First-principles data

HSE run on tetragonal SnCaTe2 [P4/mmm] finished: atomic volume = 32.4 Å3/atom
SevenNet-0 (machine-learned potential) run on tetragonal Ru3WCu2Ti2 [P4mm] finished: atomic volume = 14.4 Å3/atom
M06-SX run on A15 Cr3Ge finished: calculated E_gap = 0.00 eV [experiment: band gap 0 eV (A15, a metal, no gap)]
GGA-PBEsol run on tetragonal Pt2NbLi [P4/mmm], -1% biaxial strain in the (001) plane finished: DOS near EF (about ±0.2 eV) = 0.593 states/eV per atom, average in-plane stress (σxx + σyy)/2 (tensile > 0) = -2.430 GPa